Simulation summary

[HSE06] YBiO4 (C2/c), (010) surface, 11.0 Å film: calculated smallest direct gap = 2.737 eV
[PET-OMat-S (machine-learned potential)] ZnAuMgBa (No. 160): elastic constant C44 = 8.07 GPa, Poisson's ratio (Hill average) = 0.353, longitudinal speed of sound in a polycrystal = 2.870 km/s, transverse speed of sound in a polycrystal = 1.369 km/s, elastic Debye temperature = 151.1 K